Simulation summary

compound & case & method & remark & trap depth E$_{c}$ − E$_{t}$ (+1/-1) [eV] \\
\hline
fluorine incorporated in place of oxygen in an amorphous InGaZnO$_{4}$ network quenched at 3 kelvin per picosecond & at an O site originally bonded to Zn at 2.02 Å, In at 2.07 Å, Zn at 2.10 Å, In at 2.12 Å & r²SCAN & a learned potential made the glass; not checked against measurements; one site in one model; in a larger cell the conduction band may take its electrons; the ion has left its site, so it's more like an interstitial near a neutral vacancy & -0.92 \\